Calculated properties

(110) manganese aluminum surface [#221], slab thickness = 18.5 Å | optB86b-vdW | density of states within about 0.2 eV of the Fermi energy: 1.038 states/eV per atom | spin polarisation near the Fermi level: -45.76 % | maximum site-projected spin moment: 3.359 μB